DFT results

According to r²SCAN, tetragonal Ti₄Rh₃Ir (P4/mmm) has a unscreened plasma energy of free electrons of 5.33 eV, a least unscreened plasma energy over polarisations of 4.80 eV, a lowest plasmon of 11.96 eV, a sunlight absorbed by an opaque piece of 42 %, a daylight through a 10 nm film of 21 % and a width of hyperbolic range of 0.00 eV.
According to r²SCAN, orthorhombic La₃Mg₂Ag (Cmmm) has a unscreened plasma energy of free electrons of 2.91 eV, a least unscreened plasma energy over polarisations of 2.86 eV, a lowest plasmon of 10.48 eV, a plasmonic quality −ε1/ε2 at 633 nm of 0.48, a sunlight absorbed by an opaque piece of 39 % and a daylight through a 10 nm film of 29 %.
At the r²SCAN level, trigonal TaMoGaC (P3̄m1) shows a unscreened plasma energy of free electrons of 4.52 eV, a least unscreened plasma energy over polarisations of 1.84 eV, a lowest plasmon of 21.22 eV, a sunlight absorbed by an opaque piece of 44 %, a daylight through a 10 nm film of 30 % and a width of hyperbolic range of 0.00 eV.
At the r²SCAN level, orthorhombic CuAu₃Ga₂ (Pmmn) shows a unscreened plasma energy of free electrons of 6.32 eV, a least unscreened plasma energy over polarisations of 6.13 eV, a lowest plasmon of 11.03 eV, a plasmonic quality −ε1/ε2 at 633 nm of 0.94, a sunlight absorbed by an opaque piece of 26 % and a daylight through a 10 nm film of 24 %.
At the r2SCAN+rVV10 level, monoclinic CsPd₂Cl₈ (P2/m) shows a unscreened plasma energy of free electrons of 2.60 eV, a least unscreened plasma energy over polarisations of 0.10 eV, a lowest plasmon of 3.49 eV, a width of clear window above plasmon of 4.48 eV, a sunlight absorbed by an opaque piece of 63 % and a daylight through a 10 nm film of 55 %.
At the r²SCAN level, tetragonal La₂Pd₃Sn₄Ge (P4̄m2) shows a unscreened plasma energy of free electrons of 3.89 eV, a least unscreened plasma energy over polarisations of 3.01 eV, a lowest plasmon of 12.53 eV, a plasmonic quality −ε1/ε2 at 633 nm of 0.18, a sunlight absorbed by an opaque piece of 41 % and a daylight through a 10 nm film of 27 %.
At the r2SCAN+rVV10 level, rhombohedral LaYBi₂ (R3̄m) shows a unscreened plasma energy of free electrons of 1.63 eV, a lowest plasmon of 12.51 eV, a sunlight absorbed by an opaque piece of 59 %, a daylight through a 10 nm film of 34 %, a width of hyperbolic range of 0.00 eV and a mean interband ε2 from 800 to 2500 nm of 10.
At the r²SCAN level, monoclinic Mg₃AuBi (P2₁/m) shows a unscreened plasma energy of free electrons of 4.29 eV, a least unscreened plasma energy over polarisations of 3.58 eV, a lowest plasmon of 11.17 eV, a sunlight absorbed by an opaque piece of 40 %, a daylight through a 10 nm film of 18 % and a width of hyperbolic range of 0.00 eV.